Computed values

At the LDA level, silicon-doped tetragonal HfO₂ (P42/nmc) with 6.25% of cation sites taken by Si and 3.12% of O sites empty without charge compensation (fully relaxed Hf₃₀Si₂O₆₂ supercell, one special quasi-random structure) (remark: not checked against measurements; the tetragonal cell is distorted, and is tetragonal only on average; the cell is held, and may deform if free) shows an average high-frequency dielectric constant ε_∞ of 5.56.
At the LAK on r2SCAN geometries level, an O atom (bonded to 1 In and 3 Zn; 2.63 Å from the defect) at an O vacancy (charge 0; the missing O was bonded to 1 In and 3 Zn; nearest metals Zn at 1.6 Å, In at 1.7 Å, Zn at 1.8 Å, Zn at 2.8 Å and Zn at 3.3 Å) in amorphous InGaZnO4 (remark: such values missed their lab check; a learned potential made the glass; includes a lasting rearrangement of the glass; the sign means little, as η is near 1) shows a ¹⁷O quadrupole coupling constant (C_Q) of 1.42 MHz.
At the r²SCAN level, a Ge dangling bond (backed by two Ge and one O) near the interface of Al2O3 on Ge(001) (0.3 Å into the Ge from interface 2, the lower (001) face of Ge against Al2O3, total charge 0, reaction: Ge• + H2 → Ge-H + H) (remark: one path at one site in one model; the released atom ends up bonded, not free; an end point may not be fully relaxed; more than one step, with one saddle converged; the path dips below its start; not checked against measurements) shows a forward barrier height of 0.92 eV.
According to rev-vdW-DF2//r2SCAN+rVV10, the etch step *IrF + *F → IrF2(g) (the Ir is an adatom, and takes F from the terrace) on Ir(111) with a terrace F density of 3.9 per nm² (1.02 nm^2 surface supercell) (remark: not checked against measurements; a higher saddle may lie on the way; its electronic state is in doubt; the open-shell product is less sure) has an effective activation energy E_a,eff (largest uphill climb from any state to a later one, desorption included) of 4.39 eV.
According to DD-RSH-CAM, cerium at the silicon position in low quartz (O₂Si) has a d_min(Ce–O), q = -1 of 2.16 Å, a Δr(Ce) from the lattice site, q = -1 of 0.33 Å, a d_min(Ce–O), q = -3 of 2.17 Å and a Δr(Ce) from the lattice site, q = -3 of 0.45 Å.
According to LC-ωPBE-D3(BJ)/SMD//B3LYP-D4, the acid hydrolysis of the Si–F bond in Si(SiH₃)₃–F (a cluster model of halogen-etched silicon) by H₃O⁺ in aqueous solution (no further explicit waters, etchant at 1 mol/L, direct path with no adduct) (remark: this method missed its lab check; with so few waters the separated reactants lie too high, so the etchant seems too reactive) has a ΔG‡(25 °C, largest rise from reactants or any earlier minimum) of 188.3 kJ mol⁻¹ and a base-10 logarithm of the per-bond Eyring rate in s⁻¹ at 25 °C and an etchant concentration of 1 mol L⁻¹ of -20.2.
According to optB88-vdW//r2SCAN+rVV10, the reaction HfCp(OMe)3 → C8H13HfO3* + H* (by C-H scission; HfCp(OMe)3 = (cyclopentadienyl)trimethoxohafnium) on bare Mo(110) (1.12 nm² cell) (remark: not checked against measurements) has an energy of the adsorbed products relative to the separated reactants of -3.11 eV.
According to r2SCAN-D4//ωB97X-D3(BJ), the gas-phase ion-pair formation e⁻ + HfCp(OMe) → Hf(OMe)⁺ + Cp⁻ + e⁻ (remark: not checked against measurements) has a thermochemical threshold at 0 K of 8.70 eV.
According to transition-state theory on rev-vdW-DF2//r2SCAN+rVV10, the reaction HfCl4 → HfCl3* + Cl* at a full inhibitor layer of (dimethylamino)trimethylsilane (bound by SiMe3(NMe2) + H* → SiC3H9* + C2H7N; 2.5 per nm²), less one molecule per cell, on a-HfO₂ (6.7 OH/nm²) (at a gas pressure of 10 Pa, in a 1.19 nm² simulation cell) (remark: not checked against measurements; an unconfirmed saddle; in the adsorbed product the ligand only bridges to the surface; one patch of a glass that a learned potential made; with estimated vibrations) has a log10 of the rate constant of the reverse reaction in s⁻¹ at 250 °C of 6.1.
At the BEEF-vdW on rev-vdW-DF2 geometries level, an ordered monolayer of the aminosilane C16H21NSi (O-H* + R-SiMe2(NMe2) → O-SiMe2R* + HNMe2, R = biphenyl-4-yl) on hydroxyl-terminated α-Al₂O₃(0001) (bridging OH, 15.3 nm⁻²) (surface density 3.41 molecules per nm², 2 in each cell) (remark: not checked against measurements; includes a rearrangement of the surface) shows a per-molecule reaction energy ΔE_r (from the uncoated surface and gaseous reactant, ΔE_r < 0 favorable) of 0.05 eV.
According to CCSD(T)//PBE0-D3(BJ), the gas-phase reaction BCl2(NHiPr) → BHCl2 + HN=CMe2 (remark: not checked against measurements) has a ΔH_298K for the reaction of 211.1 kJ mol⁻¹.
According to r²SCAN, magnesium at the silicon position in β-N₄Si₃ (in the q = -2 charge state) has an off-center displacement of Mg of 0.07 Å.
At the B3LYP-D4/C-PCM level, the second transition state in the aqueous cleavage of the Ti-O bond of Ti(OH)3-OTi(OH)3 (a cluster model of TiO2) by two HF (3 further explicit waters, etchant at 1 mol/L, its parts already together, a path on which the metal first binds the new group; at this point: 2 H transfers) shows a d(Ti–O) for the bond to the leaving group of 1.843 Å and an imaginary frequency (absolute value) of 126 cm-1.
At the RPBE on rescaled r2SCAN geometries level, CW (space group P6̄m2, hexagonal) shows a bulk DOS at the Fermi level of 0.151 states/(eV atom).
At the r2SCAN+rVV10 level, PhSH adsorbed on Si(100)-(2×1), with one H on each dimer atom (0.85 intact molecules per nm²) (remark: not checked against measurements) shows an adsorption energy (negative if bound) of -0.39 eV.
At the PBE0-D3(BJ)/SMD//B3LYP-D4 level, aqueous-phase scission of the boron–oxygen bond in B(OH)₂-OB(OH)₂ (a molecular model for B₂O₃) by HF (microsolvated by 3 extra waters, 1 mol/L etchant, associative route, not the most favorable path found) (remark: this method missed its lab check) shows a ΔG‡(25 °C, largest rise from reactants or any earlier minimum) of 57.4 kJ mol⁻¹.
At the HSE06 level, an adatom of K on free-standing monolayer h-BN (remark: the electrons may not be bound; lacks dispersion, which matters here; not checked against measurements) shows a zero-charge defect formation energy, bcc potassium metal reservoir of 0.83 eV.
At the B2GP-PLYP-D3(BJ)//ωB97X-D3(BJ) level, the gas-phase dissociative electron attachment e⁻ + AlH3(NH3) → AlH2(NH3)⁻ (as loosely held pieces) + H (remark: not checked against measurements) shows a thermochemical threshold at 0 K of 3.49 eV.
At the LAK on r2SCAN geometries level, an O atom (neighbours Ga at 1.85 Å (which has 5 O), Zn at 2.11 Å (4 O), In at 2.14 Å (4 O), Zn at 2.16 Å (4 O); 3.32 Å from the defect) at an O vacancy (charge +1; the missing O was bonded to 1 In, 1 Ga and 1 Zn; nearest metals In at 1.9 Å, Zn at 2.3 Å, Ga at 2.6 Å, In at 3.0 Å and In at 3.2 Å) in amorphous mixed oxide of indium, gallium and zinc in the atomic proportions 2:3:1 (remark: not checked against measurements; a learned potential made the glass; this form is never the stable one in HSE06) shows a ¹⁷O Fermi contact term of -33.1 MHz, a smallest-magnitude principal value of the ¹⁷O hyperfine tensor of -24.2 MHz, an intermediate-magnitude ¹⁷O A-tensor principal component of -24.3 MHz and a ¹⁷O hyperfine principal value (largest in magnitude) of -50.6 MHz.
According to a collision-limit estimate on PBE0-D3(BJ), the gas-phase reaction TeMe(OMe) → TeMe + OMe (remark: not checked against measurements; spin-orbit coupling is treated only roughly) has an upper-bound log10 k(p→∞) at 200 °C, with k in s⁻¹ of -3.8, an upper-bound log10 k(p→∞) at 300 °C, with k in s⁻¹ of -0.1 and an upper-bound log10 k(p→∞) at 400 °C, with k in s⁻¹ of 2.6.
At the scalar-relativistic CCSD(T) level, a two-atom system of uncharged P and Cu in free space (CM-frame energies, classical scattering off the repulsive wall of the lowest electronic state found) (remark: not checked against measurements) shows a σ_MT(E = 100 eV) of 2.89 Å², a σ_MT(E = 300 eV) of 1.76 Å², a σ_MT(E = 1000 eV) of 0.911 Å² and a σ_MT(E = 3000 eV) of 0.426 Å².
According to DD-RSH-CAM, nitrogen at the fluorine position in sellaite (F₂Mg) (remark: the host's gap may be too wide) has a double acceptor level (1−/2−) above E_v of 11.81 eV and a double acceptor level (1−/2−) below E_c of 2.39 eV.
According to r2SCAN+rVV10//rev-vdW-DF2, the reaction 49/6 NiAl(s) + Ni(CO)4(g) → 11/6 Ni5Al3(s) + 4/3 Al2O3(s) + 4 C(s) (remark: this method missed its lab check, putting depositions too far uphill) has a ΔE_elec of reaction of -14.37 eV, a ΔG at 200 °C with each gas at 1 bar of -12.34 eV, a ΔG at 300 °C with each gas at 1 bar of -11.94 eV and a ΔG at 400 °C with each gas at 1 bar of -11.54 eV.
At the r2SCAN+rVV10 level, the reaction O-H* + SiMe3(NMe2) → O-SiMe3* + HNMe2 (first ligand exchange) on hydroxylated monoclinic ZrO2(-111), with 2.3 terminal OH, 2.3 bridging OH and 2.3 H2O per nm² (slab area 1.33 nm² per cell) shows a new Si-O bond length in the product of 1.68 Å.